Computed values

RPBE on r²SCAN geometries run on palladium interstitial in amorphous Ti38B25N37, relaxation started from the biggest holes in the network, averaged over sites (remark: the same calculation in r2SCAN missed its lab check; a learned potential made the glass; other atoms move most in some hops; single hops understate the barrier to diffusion) finished: barrier of the easiest single hop = 0.98 eV, solution energy at the easiest hop's saddle (against bulk Pd) = 1.80 eV